the product complex for WF6 + HOSiH2OSiH2OH → W(OSiH2OSiH2OH)F5 + HF in the gas phase (singlet; second reactant: a molecular model of a pair of neighbouring silanols; surface modeled: silica) was studied in ωB97X-D3(BJ), where its r_H–F (bond formed during the reaction) equals 0.95 Å and its Mayer bond order (MBO) of the H–F bond created during the reaction equals 0.89.
the reaction RhCl(NH2)(g) + e⁻ → RhCl⁺(g) + NH2⁻(g) + e⁻ was studied in r2SCAN-D4//ωB97X-D3(BJ) (remark: not checked against measurements; a ground state's spin is unsure), where its thermodynamic threshold energy at 0 K equals 10.84 eV.
Within r2SCAN+rVV10, an N atom (bonded to 2 C and Ta; N-C 1.44 to 1.46 Å, N-Ta 2.05 Å) of intact adsorbed Ta(NMe2)5 on bare TiN(100) (coverage 0.86 per nm²) is found to have a vertical position with respect to the top non-H surface atom prior to adsorption of 3.3 Å.
gaseous Al(allyl)⁺ (doublet, rearranged, cation of: (allyl)aluminium) was studied in ωB97X-D3(BJ), where its smallest Al–C separation equals 2.259 Å.
the gas-phase protolysis RuCp2 + HCOOH → Ru(HCOO)Cp + CpH was studied in transition-state theory with Eckart tunneling on PW6B95-D3(BJ)//ωB97X-D3(BJ) (remark: the same calculation in ωB97M-V missed its lab check on rates), where its common logarithm of the high-pressure limiting rate coefficient in cm³ molecule⁻¹ s⁻¹ at 100 °C equals -39.5, its common logarithm of the high-pressure limiting rate coefficient in cm³ molecule⁻¹ s⁻¹ at 200 °C equals -34.0, its common logarithm of the high-pressure limiting rate coefficient in cm³ molecule⁻¹ s⁻¹ at 300 °C equals -30.3 and its common logarithm of the high-pressure limiting rate coefficient in cm³ molecule⁻¹ s⁻¹ at 400 °C equals -27.8.
Within PBE0-D3(BJ)//ωB97X-D3(BJ), the gas-phase dissociative ionization e⁻ + nPrOH → CH3CH2CHOH + H⁺ + 2 e⁻ (parent molecule: 1-propanol) is found to have a thermodynamic threshold energy at 0 K of 17.47 eV.
the aqueous cleavage of the Si-Si bond of Si(GeH3)(SiH3)(OH)-SiH3 (a cluster model of SiGe) by water (3 further explicit waters, in pure water, an alternative to the lowest path found, associative path) was studied in r2SCAN-D4/SMD//B3LYP-D4 (remark: this method missed its lab check), where its largest free energy barrier at 25 °C measured from the reactants or any preceding minimum equals 105.6 kJ/mol.
The band of the Hf-O stretch of OH bonded to Hf (mixed with the torsion of OH bonded to Hf; one mode per cell) at the reacting site before the step OH* + aniline → NHPh* + H2O on hydroxylated m-HfO2(-111) (2.3 terminal OH and 2.3 μ-OH per nm²) (1.3 nm² cell) was studied in r2SCAN+rVV10 (remark: such values missed their lab check in r2SCAN+rVV10), where its wave number (harmonic) equals 536 cm⁻¹.
The reaction [C4H9S]* + MoCl5 → Cl* + [C4H9S]MoCl4 at a full inhibitor layer of butanethiol (bound by BuSH + OH* → C4H9S* + H2O; 5.6 per nm²), less one molecule per cell, on Cu2O(100) with bridging OH at an areal density of 5.6/nm², standing in for copper's native oxide (1.43 nm² cell, gas at 10 Pa) was studied in transition-state theory on rev-vdW-DF2//r2SCAN+rVV10 (remark: not checked against measurements; from a constrained structure, not a true saddle; the products lie above the transition state; with estimated vibrations), where its log10 k_fwd (k_fwd in s⁻¹, adsorbed reactant) at 400 °C equals 3.0.
a molecule of O2 occupying an interstice of a low-density amorphous InGaZnO4 network (mass density 5.24 g/cm³) (at a site beside a void where it rests at charge 0 as a triplet O2 molecule, with O bonded to no metal, and O bonded to no metal, Fermi level at the conduction band minimum, against O2 gas) was studied in HSE06 (relaxed in HSE06) (remark: a learned potential made the glass; not checked against measurements, and a related check on crystals missed; without dispersion; one site in one model), where its ΔEf (charge 0) equals 0.02 eV, its ΔEf (charge -1) equals -0.28 eV and its ΔEf (charge -2) equals -0.67 eV.
A Zn atom (bonded to 4 O; 2.52 Å from the defect) at interstitial H (charge +1; as a hydroxyl; nearest metals Zn at 2.5 Å, Zn at 2.5 Å, In at 2.8 Å, In at 2.9 Å and In at 3.1 Å) in amorphous In-Zn oxide (In:Zn = 1:1) was studied in LAK on r2SCAN geometries (remark: such values missed their lab check; a learned potential made the glass), where its C_Q (e²qQ/h) of ⁶⁷Zn equals 25.9 MHz.
Within PBEsol on HSE06 geometries, a vacant Ti site in anatase titanium dioxide (I41/amd) (charge -1, spin 1/2, about Cs symmetry, nucleus: O with 2 Ti at 1.79 to 1.82 Å, 2.62 Å from the atom with the most spin, mean of 2 alike) (remark: this charge is never the stable one; the state is in doubt) is found to have an isotropic hyperfine interaction with the oxygen-17 nucleus of -6.06 MHz, an electron–nuclear dipolar coupling constant T for ¹⁷O (A∥ = A_iso + 2T) of -2.07 MHz, a ¹⁷O quadrupolar coupling constant CQ of -1.07 MHz and a spin density integrated over the atom's Voronoi cell of 0.012 electrons.
Within LAK + Boltzmann transport with a constant relaxation time, α-BiLi (r2SCAN structure) (remark: the same calculation in r2SCAN missed its lab check on Hall coefficients for a constant mean free path; a component's sign depends on the scattering that is assumed; so anisotropic that a polycrystal's value can lie far from the mean) is found to have an ordinary low-field Hall coefficient RH for B ∥ a at 295 K (negative for electrons) of 0.688 ×10⁻¹⁰ m³/C, a weak-field ordinary Hall constant at 295 K for a c-axis field (positive if hole-like) of -0.250 ×10⁻¹⁰ m³/C and an ordinary RH at 295 K (low-field limit, directional average, negative if electron-like) of 0.375 ×10⁻¹⁰ m³/C.
Within PBE0-D3(BJ), gaseous SiF3(NEtMe) is found to have a Si-L bond length (L bound through F) of 1.577 Å, a Si-L bond length (L bound through N) of 1.672 Å, an IAO atomic charge at the Si center of 1.98 e and a net Bader charge on the Si center of 3.29 e.
Within ωB97M-V/SMD//B3LYP-D4 with no outer waters, HO2⁻ binding to [Co(HO2)(H2O)5]⁺ in water to give [Co(HO2)2(H2O)3] with release of 2 H2O (ligand, in any protonation state: peroxide) (remark: this method missed its lab check; the method's mean absolute error on like measurements is 8.1 log units) is found to have a lg K for complex formation at 25 °C of 9.5 and a standard Gibbs free energy of reaction at 25 °C of -54.5 kJ/mol.
The reaction CH3* + H* → CH4(g) (recombinative desorption) at two neighbouring top atoms (Al-CH3 and Ga-H) on otherwise H-covered GaN(0001) (H on three top atoms in four, 1.05 nm² cell) was studied in HSE06-D3(BJ)//r2SCAN+rVV10 (remark: not checked against measurements), where its reaction energy including product desorption equals 2.26 eV.
NH3-assisted hydrolysis of the Hf–O bond in the HfO2 cluster model Hf(OH)3-OHf(OH)3 in aqueous solution (3 further explicit waters, etchant at 1 mol/L, hydrolysis) was studied in ωB97M-V/C-PCM//B3LYP-D4 (remark: this method missed its lab check; the metal has fewer neighbors than in many solids, so may react far more easily than its film; the metal may hold too few waters; ωB97M-V's barriers on metals are below measured ones; forms with a further bridge, which can be much lower, were left out), where its largest free energy barrier at 25 °C measured from the reactants or any preceding minimum equals 69.4 kJ/mol and its base-10 logarithm of the per-bond Eyring rate in s⁻¹ at 25 °C and an etchant concentration of 1 mol L⁻¹ equals 0.6.
The reaction In (adatom) + Ga (top layer) → In (top layer) + Ga (adatom) (an adatom's exchange into the top layer) on GaSb(110) surface without adsorbates (1.58 nm² cell) was studied in transition-state theory on r2SCAN+rVV10 (remark: not checked against measurements), where its log10(k/s⁻¹) at 400 °C equals 5.1, its log10(k/s⁻¹) at 550 °C equals 6.5 and its log10(k/s⁻¹) at 700 °C equals 7.4.
Within HSE, a Gd atom occupying a Mo lattice site in 2H-molybdenum disulphide (P63/mmc) (remark: not checked against measurements) is found to have a highest stable defect charge state of 0.00 e and a lower limit of the stable charge states of -2 e.
Hf(OEt)4 adsorbed on Ru(0001), with a full layer of H in fcc hollows (coverage 0.63 per nm², reacted: HfC8H21O4 (with H from the surface, on Ru)) was studied in vdW-DF2 (remark: not checked against measurements; counts from the monomer, though the vapour can be largely dimers; other products may be lower), where its reactive chemisorption energy, gas-phase reference (negative = exothermic) equals -0.56 eV.
Within transition-state theory on RPBE//r2SCAN+rVV10, the reaction O-H* + O-Si(SiCl3)Cl2* → (O)2Si(SiCl3)Cl* + HCl (later ligand exchange; following O-H* + Si2Cl6 → O-Si(SiCl3)Cl2* + HCl; the grafted Si is bonded to one O of the surface; SiCl3 = trichlorosilyl) on amorphous SiO2 with 4.1 OH per nm² (1.45 nm² cell) (remark: r2SCAN+rVV10 missed its lab check on barriers; may be largely strain; one patch of a glass that a learned potential made) is found to have a log10(k/s⁻¹) at 100 °C of -9.8, a log10(k/s⁻¹) at 200 °C of -5.3, a log10(k/s⁻¹) at 300 °C of -2.3 and a log10(k/s⁻¹) at 400 °C of -0.2.
Within r²SCAN, wz-Al0.83Sc0.17N with a cation-site Y concentration of 8.33% (stress-free, one quasi-random Al36Sc8Y4N48 cell, single domain) (remark: the same calculation in r2SCAN+rVV10 missed its lab check) is found to have a piezoelectric charge coefficient (d33) of 13.5 pm/V, a piezoelectric charge coefficient (d31) of -5.2 pm/V, a piezoelectric charge coefficient (d15) of -3.1 pm/V and an effective piezoelectric coefficient d33,f of a clamped film along c of 8.34 pm/V.
Within HSE, interstitial H in amorphous In-Ga-Zn oxide (In:Ga:Zn = 1:4:1) (Fermi level at the conduction band minimum, against ½H2) (remark: a learned potential made the glass; not checked against measurements; some of its traps are shallow in r2SCAN, and may ionise in a larger cell) is found to have a standard deviation of the site-dependent formation energy for the charge state q = -1 of 0.33 eV.
I atom transfer from adsorbed SiI3CH3 to the Si-terminated C54-TiSi2(111) surface, leaving SiI2CH3* was studied in r2SCAN+rVV10//rev-vdW-DF2 (remark: not checked against measurements), where its reaction energy relative to isolated adsorbed species, without coadsorbate interactions equals -0.96 eV.
Within r2SCAN+rVV10, the reaction Ga(OCH3)* + 2 F* → Ga vacancy + GaF2(OCH3)(g) at a top Ga atom (originally bonded to 3 F and 2 O) on fluorinated β-Ga2O3(010), with 11.6 F per nm² (1.37 nm² cell) (remark: not checked against measurements; the surface is metastable, as it has a lower form) is found to have an E_des(etch product) of 5.35 eV.
Within harmonic transition-state theory on RPBE//rev-vdW-DF2, the dissociation of adsorbed Al(CH3)Cl2 into adsorbed AlCl2 and CH3 on the Al-terminated Al3Ta(110) surface (remark: the saddle has no imaginary mode on a rigid slab) is found to have a lg(k_fwd/s⁻¹) at 200 °C of 3.7, a lg(k_fwd/s⁻¹) at 300 °C of 5.2, a lg(k_fwd/s⁻¹) at 400 °C of 6.3, a common logarithm of the rate constant of the back reaction in s⁻¹ per site, at 300 °C and unit coverages of 9.0 and a log10 of the reaction probability per incident gas molecule at 300 °C of -2.3.
Within dielectric-dependent range-separated hybrid r2SCAN, W_B in free-standing monolayer h-BN (remark: the conduction band edge is a weakly bound state; such values missed their lab check) is found to have a trap depth Ec − Et (2+/+) of 7.84 eV, a trap depth Ec − Et (+/0) of 5.21 eV and a trap depth Ec − Et (0/-) of 1.43 eV.
Within r2SCAN+rVV10 with HSE06 band edges, a C atom occupying a Te lattice site in α-germanium telluride (in the growth that favours it most, with chemical potentials relative to the elements of 0 eV for C and -0.08 eV for Te) (remark: not checked against measurements) is found to have a defect formation energy of the -2 charge state for EF at the valence band edge of 3.62 eV and an energy of defect formation with the Fermi level at the gap centre of 2.91 eV.
Within TASK on r2SCAN+rVV10 geometries, (001)-oriented polar orthorhombic Hf0.5Zr0.5O2 (space group Pca2_1) between short-circuited titanium-terminated TiN(111) electrodes (8 cation planes thick, ordered alloy, rock-salt TiN strained to fit the film, abrupt single-domain model, polarization counted from cubic fluorite, with 1 O removed for each outermost cation at its top interface) (remark: not checked against measurements; a band edge is near the Fermi level in r2SCAN+rVV10, so carriers may spill into the film) is found to have a polarisation-induced change in mean electron barrier Δφn (both interfaces, up state minus down state) of -0.48 eV.
Within a collision-limit estimate on PBE0-D3(BJ) with Lindemann falloff, the gas-phase reaction Al(hfac)(CH3)2 → Al(CH3)2 + hfac (hfac: hexafluoroacetylacetonate) (remark: not checked against measurements) is found to have a log10 of the upper-bound first-order rate constant (s⁻¹) at 300 °C under 100 Pa of N2 of -30.6.
Within RPBE, B1 yttrium monosulfide is found to have a length of lattice vector a of 5.5758 Å. In the lab, it shows a = 5.496 Å (cubic).
Within scalar-relativistic PBE0, an isolated system of one neutral chromium atom and one neutral nickel atom (lowest electronic state found, classical scattering by the repulsive part of the potential, by centre-of-mass energy) (remark: not checked against measurements) is found to have a σMT(E = 100 eV) of 3.04 Å², a σMT(E = 300 eV) of 1.88 Å², a σMT(E = 1000 eV) of 1.02 Å² and a σMT(E = 3000 eV) of 0.541 Å².